antifluorite Na2S in Fm-3m by MPB, on r²SCAN+rVV10 with the gap of HSE06 => least pitch of two waveguides at 633 nm 1372 nm
Zn₂BeO₃ (zinc beryllium oxide) in Cmc2₁, orthorhombic by r²SCAN+rVV10 => change of the mean refractive index with pressure -1.19 10⁻³ per GPa, largest stress-optic coefficient 3.40 per TPa, largest acousto-optic figure of merit for longitudinal sound 0.39 10⁻¹⁵ s³/kg, largest Brillouin figure n⁷p²/ρv 6.3 10⁻⁹ m² s/kg
KInTe₂ (potassium indium telluride) in I4/mcm, tetragonal, gap: G0W0 by r²SCAN+rVV10 with the gap of G0W0 from r²SCAN, with independent particles => highest principal long-wave refractive index 2.73, energy of the single oscillator that stands for its dispersion 4.9 eV
MnGa2S4 in I-4, temperature: 300, mass of: Mn, mass: 200.6 by Boltzmann equation in the hybrid HSE06, with Mn's mass set to 200.6 (remark: without scattering by spins) => mean lattice thermal conductivity at 300 K by the Boltzmann equation in HSE06, with one element's mass changed 8.16 W/(m K), lattice thermal conductivity in its best direction at 300 K by the Boltzmann equation in HSE06, with one element's mass changed 8.25 W/(m K), lattice thermal conductivity in its worst direction at 300 K by the Boltzmann equation in HSE06, with one element's mass changed 7.97 W/(m K), ratio of the best direction's lattice thermal conductivity to the worst's at 300 K by the Boltzmann equation in HSE06, with one element's mass changed 1.04, mean lattice thermal conductivity with one isotope of each element at 300 K by the Boltzmann equation in HSE06, with one element's mass changed 8.20 W/(m K), lattice thermal conductivity along a at 300 K by the Boltzmann equation in HSE06, with one element's mass changed 8.25 W/(m K)